Simulation summary

| compound | space group | case | method | remark | result |
|---|---|---|---|---|---|
| Ag2CdSnTe4 | I-42m | -2% uniaxial strain along [001] | DFT (PBEsol) | - | E_strain 0.940 meV/atom; longitudinal stress in uniaxial tension (+) or compression (−) -0.421 GPa |
| YGeTaO6 | P312 | -2% biaxial strain in the (0001) plane | SevenNet-l3i5 (machine-learned potential) | - | E_strain 9.982 meV/atom; average in-plane stress (σxx + σyy)/2 (tensile > 0) -6.394 GPa |
| Ag2SnSe3 | Cmc21 | -4.5% biaxial strain in the (001) plane, other dimensions held | DFT (PBEsol) | - | E_strain 39.69 meV/atom; average in-plane stress (σxx + σyy)/2 (tensile > 0) -5.215 GPa |
| SnSe | I4/m | +1.6% biaxial strain in the (001) plane | PET-OMat-S (machine-learned potential) | - | E_strain 0.790 meV/atom; average in-plane stress (σxx + σyy)/2 (tensile > 0) 0.214 GPa |
| SnNb2O6 | C2/c | -3.6% uniaxial strain along [100] | PET-MAD-S 1.6 (machine-learned potential) | - | E_strain 6.726 meV/atom; longitudinal stress in uniaxial tension (+) or compression (−) -4.589 GPa |
| Mg3Nb6O11 | P-3m1 | +0.75% biaxial strain in the (10-10) plane | DFT (r2SCAN) | - | E_strain 1.347 meV/atom; average in-plane stress (σxx + σyy)/2 (tensile > 0) 2.702 GPa |
| SrMoO3 | Imma | +2.25% shear strain between [100] and [001] | PET-OMat-S (machine-learned potential) | - | E_strain 0.615 meV/atom; tangential stress 0.770 GPa |
| In5Sn2 | C2/m | +0.5% uniaxial strain along [100] | MACE-MPA-0 (machine-learned potential) | doubtful: it relaxed to a cell whose proportions differ from the given one's by over 8% | E_strain 0.021 meV/atom; longitudinal stress in uniaxial tension (+) or compression (−) 0.045 GPa |
| C6H14AgN4O12 | P-1 | +1% biaxial strain in the (001) plane | rVV10 | - | E_strain 0.278 meV/atom; average in-plane stress (σxx + σyy)/2 (tensile > 0) 0.479 GPa |
| Sr2SnO4 | P42/ncm | +1% uniaxial strain along [001], other dimensions held | PET-OMAD-S+D3(BJ) (machine-learned potential) | - | E_strain 0.960 meV/atom; longitudinal stress in uniaxial tension (+) or compression (−) 2.108 GPa |
| YAgSn | P63mc | +2.4% biaxial strain in the (0001) plane | SevenNet-0 (machine-learned potential) | - | E_strain 10.12 meV/atom; average in-plane stress (σxx + σyy)/2 (tensile > 0) 2.654 GPa |
| ZrSeS | P-4m2 | -0.5% uniaxial strain along [100] | DFT (PBEsol) | - | E_strain 0.150 meV/atom; longitudinal stress in uniaxial tension (+) or compression (−) -0.357 GPa |
| MgAuSb | F-43m | +2% biaxial strain in the (001) plane | PET-OMAD-S (machine-learned potential) | - | E_strain 3.723 meV/atom; average in-plane stress (σxx + σyy)/2 (tensile > 0) 1.321 GPa |
| C14H14N4O6 | P-1 | -1.5% uniaxial strain along [100] | rVV10 | - | E_strain 0.138 meV/atom; longitudinal stress in uniaxial tension (+) or compression (−) -0.148 GPa |
| Ga2SiSe | I-42d | +4.5% shear strain between [100] and [001] | MACE-MPA-0+D3(BJ) (machine-learned potential) | - | E_strain 4.056 meV/atom; tangential stress 1.268 GPa |
| LaY5Sb6 | C2/m | +1.5% shear strain between [100] and [010] | PET-OMat-S (machine-learned potential) | - | E_strain 0.647 meV/atom; tangential stress 0.455 GPa |
| Cr6FeCoB4 | Amm2 | -1.6% biaxial strain in the (001) plane | PET-OMat-S (machine-learned potential) | - | E_strain 7.315 meV/atom; average in-plane stress (σxx + σyy)/2 (tensile > 0) -8.296 GPa |
| PdS2O5 | C2/c | -1.2% biaxial strain in the (010) plane | rev-vdW-DF2 | - | E_strain 0.514 meV/atom; average in-plane stress (σxx + σyy)/2 (tensile > 0) -0.281 GPa |
| Au4Ga3Bi3 | P3m1 | -0.5% biaxial strain in the (0001) plane | MACE-MPA-0 (machine-learned potential) | - | E_strain 0.185 meV/atom; average in-plane stress (σxx + σyy)/2 (tensile > 0) -0.237 GPa |
| NbMo8 | I4/mmm | -0.5% biaxial strain in the (001) plane | MACE-MPA-0 (machine-learned potential) | - | E_strain 1.482 meV/atom; average in-plane stress (σxx + σyy)/2 (tensile > 0) -3.000 GPa |
| IrIn6O12 | R-3 | +1% uniaxial strain along [0001], other dimensions held | DFT (PBEsol) | - | E_strain 0.774 meV/atom; longitudinal stress in uniaxial tension (+) or compression (−) 2.465 GPa |
| Fe6PtPd | Fm-3m | +1.5% uniaxial strain along [001], other dimensions held | EAM (force field) | - | E_strain 1.447 meV/atom; longitudinal stress in uniaxial tension (+) or compression (−) 2.523 GPa |
| SnGe11 | C222 | -1.5% biaxial strain in the (010) plane | PET-OMat-S (machine-learned potential) | - | E_strain 3.532 meV/atom; average in-plane stress (σxx + σyy)/2 (tensile > 0) -1.534 GPa |
| SnGa4S7 | Pc | +1% biaxial strain in the (001) plane | MACE-MPA-0 (machine-learned potential) | - | E_strain 1.100 meV/atom; average in-plane stress (σxx + σyy)/2 (tensile > 0) 0.699 GPa |